* HfO2 on In3GaZn2O8 (both amorphous), Zn atom (bonded to 3 O at 1.85 to 1.93 Å; 2.9 Å from the defect's centre; 1.5 Å into the amorphous In3GaZn2O8 from the interface) at an O vacancy with added H (charge +3; 0.3 Å into the amorphous HfO2 from the interface) in a stack: r2SCAN ΔSCF on HSE06 geometries (remark: atoms' shifts narrowly missed their lab check; one small model of the interface; includes a wider rearrangement of the stack; atoms move off their sites; the passivant doesn't stay bonded at the defect) zinc 2p binding energy minus its average over the interior of the amorphous In3GaZn2O8 lacking the defect 1.36 eV
* dissociation of gaseous TeF into Te and F atoms: B2GP-PLYP-D3(BJ)//ωB97X-D3(BJ) (remark: not checked against measurements) D_0 3.43 eV
* amorphous InGaZnO4, O atom (bonded to 1 In, 1 Ga and 1 Zn; 2.67 Å from the defect) at an O vacancy holding one H (charge -1; as H on metal; the missing O was bonded to 1 In, 1 Ga and 2 Zn; nearest metals Zn at 1.9 Å, Zn at 2.1 Å, In at 2.7 Å, Ga at 2.7 Å and Zn at 3.1 Å): DFT-r2SCAN (remark: such values missed their lab check; a learned potential made the glass; metals trap two of the electrons, and in HSE06 such forms are almost never as stable as charge +1) C_Q(¹⁷O) 4.96 MHz, electric-field-gradient (EFG) asymmetry η 0.08
* interstitial O in amorphous In-Zn oxide (In:Zn = 2:1), charge -2, as an oxide ion, with O bonded to In at 2.06 Å, In at 2.14 Å, In at 2.20 Å: DFT-r2SCAN (remark: a learned potential made the glass) maximum harmonic wavenumber ν̃_max of the defect atoms, host held fixed 572 1/cm, AIM charge q(O) of that atom -1.26 e